First-principles data

Within r2SCAN+rVV10, BaPt3ZnAl4 (space group Cmcm) is found to have a formation energy of -0.90 eV/atom.
Within HSE06 hybrid DFT, sodium pyrosulfate (space group Fmm2) is found to have a calculated band gap of 6.89 eV.